Computed values

Q: What does PBE give for the (110) surface of TaCo2Al (P4/mmm) (9.8 Å film)?
A: The electronic DOS in a window of about ±0.2 eV centered on the Fermi energy is 0.914 states/eV per atom.

Task: estimate the r²SCAN result for Ag<sub>2</sub>PdSn(100) surface (Pmmn) (film 9.4 angstroms in thickness).
Answer: electronic DOS in a window of about ±0.2 eV centered on the Fermi energy 0.370 states/eV per atom